Computed values

DFT-HSE06 predicts that Cr1 K1 N1 O9 U1 (P21/c) has a calculated band gap of 3.93 eV.